crystal  space group  system  theory  remark  result
CaPdAl6  P4/mmm  indium substitutional on palladium, 1 of 4 replaced  MACE-MPA-0 (machine-learned potential)  -  substitutional energy 2.99 eV
La3Pt2In3 (10-10) surface  P-62m  film 20.2 angstroms in thickness  optPBE-vdW  doubtful: it includes the strain energy of another functional's geometry  surface formation energy 1.14 J/m²